Calculated properties

| Compound | System | Theory | Result |
|---|---|---|---|
| gas-phase protolysis Cu(iPr-amd) + HCl → CuCl + HiPr-amd | HiPr-amd: N,N'-diisopropylacetamidine, iPr-amd: N,N'-diisopropylacetamidinate | ωB97X-D3(BJ) | length of the new copper–chlorine bond in the first reaction product 2.08 Å; Mayer bond order (MBO) of the newly formed Cu–Cl bond in the first product 0.94; Hirshfeld stockholder charge on the first product's copper atom 0.42 e; H–N internuclear separation for the new bond in the second-listed product 1.01 Å; Mayer's bond order for the new hydrogen-nitrogen bond in the second-listed product 0.98 |
| gaseous CuCl(PF3) | - | PBE0-D3(BJ) | Cu-Cl bond distance, center to ligand 2.060 Å; Cu-P bond distance, center to ligand 2.092 Å; intrinsic atomic orbital charge on the central Cu 0.54 e; QTAIM charge on the central Cu 0.48 e |
| gaseous CuCl(SMe2) | - | PBE0-D3(BJ) | Cu-Cl bond distance, center to ligand 2.069 Å; Cu-S bond distance, center to ligand 2.140 Å; intrinsic atomic orbital charge on the central Cu 0.49 e; QTAIM charge on the central Cu 0.47 e |